Calculated properties

| Crystal | Space group | System | Theory | Remark | Result |
|---|---|---|---|---|---|
| PtPd5 | C2/m | (010) surface, 16.5 Å film | TM | doubtful: it includes the strain energy of another functional's geometry | surface formation energy 2.19 J m-2 |
| monoclinic Ta₁₀W(001) surface | #12 | 18.5 Å film | r²SCAN | - | avg. NN distance rNN 2.753 Å; distance between the top and bottom atomic planes of the slab 17.33 Å; minimum atomic pair distance r_min 2.552 Å |
| monoclinic Pb₂GeSe₃ | #12 | - | HSE | - | calculated E_gap 0.39 eV |
| InGa2PAs2 | P3m1 | neutral In vacancy (site 1 of 2), 36-atom cell | LDA | doubtful | total magnetization of the cell 0.000 μB; maximum site-projected spin moment 0.000 μB |
| cubic ZrFe | #221 | neutral hydrogen at an interstitial site, 32-atom cell, Zr-rich | GGA-PBEsol | doubtful: the cells may be in different spin or electronic states, so their differences needn't come from the stated change | formation energy -0.35 eV |
| Ag3Cu2Al3 | R3m | - | rMS-RPBEl | - | DOS near EF (about ±0.4 eV) 0.274 states/eV per atom |
| Ti₂InN MAX phase(11-20) surface | - | 6.1 Å film | HSE | - | DOS near EF (about ±0.2 eV) 0.362 states/eV per atom |
| tetragonal Cu₂HgSnTe₄ | #121 | cobalt substituting for mercury, 1 in 4 | r²SCAN | doubtful: the moment doesn't fit the electron count, so bands are partly filled on this k-mesh | total magnetization of the cell 2.75 μB; maximum site-projected spin moment 2.282 μB |
| AsS₂ | - | neutral sulfur monovacancy (next to 2 As) in a sheet, 30-atom cell | r²SCAN | doubtful | E_vac − E_CBM 3.82 eV |
| tetragonal BaYPt₂(110) surface | #123 | 7.5 Å film | HSE12 | - | vacuum work function 2.53 eV |
| tetragonal ZnAl₂Se₄ (zinc aluminum selenide) | #121 | (101) facet, 9.7 Å film | HSE | - | E_vac − E_VBM 6.67 eV |
| Sn2GeSi | Pm | Al substituting for Sn (site 4 of 6), 1 in 12 | GGA-PBEsol | - | DOS near EF (about ±0.4 eV) 0.145 states/eV per atom |
| cubic HfPo(001) surface | #225 | 8.9 Å film | PBEsol+SOC | - | vacuum work function 3.53 eV |
| cubic Hg₃Se₂Cl₂ | #199 | phosphorus substituting for selenium, 1 in 8 | GGA-PBEsol | - | total magnetization of the cell 0.998 μB; maximum site-projected spin moment 0.251 μB |
| triclinic Y₃TaO₇ | #2 | - | HSE | - | calculated largest spacing between adjacent energy levels near the Fermi level 5.308 eV; calculated energy separation between the highest filled and lowest empty states 5.308 eV |
| Pb3SSeTe | C2/m | (100) surface, 6.5 Å film | r²SCAN | - | surface formation energy 0.48 J m-2 |
| wolframite-type scandium tantalate | #13 | platinum substituting for scandium, 12.5% Pt | r²SCAN | - | total magnetization of the cell 1 μB; maximum site-projected spin moment 0.566 μB |
| orthorhombic BeCd₂SeTe₂ | #44 | neutral tellurium monovacancy (next to 2 Be and 2 Cd), 30-atom cell | MN12-SX | - | calculated largest spacing between adjacent energy levels near the Fermi level 2.175 eV; calculated energy separation between the highest filled and lowest empty states 2.175 eV |
| orthorhombic Sc₂Pt₅Ge | #55 | zirconium substituting for scandium, 1 in 8 | HSE | - | substitutional energy 0.84 eV |
| Y2O3 | - | (001) film, about 13 Å thick, with Lu for the outermost Y | GGA-PBEsol | - | E_vac − E_CBM 1.83 eV |
| TiS₂ (titanium disulfide) | - | nanosheet | r²SCAN | - | lattice parameter a 3.424 Å; separation of the outermost nuclei along the surface normal 2.806 Å |
| monoclinic Hf₄TaNb₃N₈ | #6 | - | WC | - | DOS near EF (about ±0.4 eV) 0.274 states/eV per atom |
| α-CuI₂O₆ | - | gold substituting for copper, 1 in 4 | HISS | - | calculated energy separation between the highest filled and lowest empty states 3.101 eV; total magnetization of the cell 2 μB; maximum site-projected spin moment 0.816 μB |
| tetragonal SrCuGe | #129 | - | r²SCAN | - | lattice parameter a 4.365 Å; c 7.068 Å |